{"formula": "wurtzite GaN doped with 25% Sc on the cation sites", "case": "(0001) film, 0% epitaxial strain, one Ga36Sc12N48 SQS supercell", "xc": "GGA-PBEsol", "remark": "not checked against measurements", "lattice constant a [Å]": 3.268, "c [Å]": 5.197}
{"formula": "clean Ru(0001)", "case": "reaction Hf(NMe2)4 → C8H23HfN4* + H* (by C-H scission; Hf(NMe2)4 = tetrakis(dimethylamido)hafnium) at a full inhibitor layer of chlorotrimethylsilane (bound by SiMe3Cl → SiC3H8Cl* + ½ H2; 1.9 per nm²), 10 Pa gas pressure, 1.57 nm² cell", "xc": "transition-state theory on rev-vdW-DF2//r²SCAN+rVV10", "remark": "not checked against measurements; an unconfirmed saddle; other bonds change too; the inhibitors move aside, over an unknown barrier; with estimated vibrations", "base-10 logarithm of the reverse rate coefficient in s⁻¹ at 250 °C": 6.9, "base-10 logarithm of the reactive sticking coefficient, 250 °C": 0.0}
{"formula": "amorphous HfO2", "case": "reaction Hf-O + CH3OH → Hf-OCH3 + H-O of one molecule with one Hf-O bond, at one 2.12 Å bond picked as typical, with the attacked Hf bonded to 6 O, and the leaving O to 4 Hf at angles of 89°, 102° and 137° to the bond", "xc": "r²SCAN on r²SCAN+rVV10 geometries", "remark": "the same calculation in r2SCAN+rVV10 missed its lab check on reaction energies; a learned potential made the glass; other bonds change too; the search is unsure in glasses with a metal; the molecule falls apart with no barrier", "reaction energy ΔE referenced to the isolated molecule and the bare glass, negative if favorable [eV]": 3.95}
{"formula": "4H-SiC", "sg": "P6_3mc, no. 186", "case": "Si on the C site (SiC), 4H polytype, charge +1, nearly C3v symmetry, local vibrational mode: the only one, in a phonon gap", "xc": "RPBE at r²SCAN's lattice", "remark": "its lab check passed, but had no case like this; may depend on the cell's size and k-points", "vibrational frequency in the harmonic approximation [cm⁻¹]": 657}
{"formula": "antipolar Pbca Hf0.5Zr0.5O2 (010) slab in vacuum (8 cation layers)", "case": "indices defined for lattice constants 10.0, 5.2, 5.1 Å, hafnium and zirconium occupying alternate planes, nothing adsorbed", "xc": "r²SCAN+rVV10", "remark": "not checked against measurements", "specific surface energy (mean of both faces) [J/m²]": 2.09, "energy with respect to the bulk monoclinic (P21/c) phase [meV per cation]": 435.3, "parent-crystal ΔE vs. bulk monoclinic (P21/c) [meV per cation]": 21.6, "absolute value of the vacuum-level discontinuity across the film [eV]": 0.98}
{"formula": "amorphous Ga2O3 (a-Ga2O3)", "case": "Ga atom (bonded to 4 O; 3.20 Å from the defect) at interstitial H (charge -1; as H on metal; nearest metals Ga at 1.6 Å, Ga at 2.0 Å, Ga at 2.7 Å, Ga at 2.8 Å and Ga at 3.2 Å)", "xc": "LAK on r²SCAN geometries", "remark": "such values missed their lab check; a learned potential made the glass; usually not the lowest form at this charge", "⁷¹Ga NMR quadrupolar coupling parameter C_Q [MHz]": 17.1}
{"formula": "low-density amorphous InGaZnO4 (5.24 g/cm³)", "case": "O atom (bonded to 1 In, 2 Ga and 1 Zn at 1.85 to 2.36 Å), melt-quench model no. 3, without defects", "xc": "HSE06 on r²SCAN geometries", "remark": "such values missed their lab check; a learned potential made the glass", "¹⁷O quadrupole coupling C_Q (eQV_zz/h) [MHz]": -3.16}
{"formula": "alpha-quartz SiO2", "sg": "P3221", "case": "interstitial Pt, charge -1, spin 1/2, about C1 symmetry, nucleus: O with 2 Si at 1.62 to 1.63 Å and 1 Pt at 2.34 Å, 2.34 Å from the atom with the most spin", "xc": "r²SCAN on HSE06 geometries", "remark": "this charge is never the stable one; in a test radical the isotropic part was over 25% off the all-electron value", "isotropic ¹⁷O hyperfine constant A_iso [MHz]": -33.2, "¹⁷O anisotropic HFCC A_aniso (A∥ = A_iso + 2A_aniso) [MHz]": -4.13}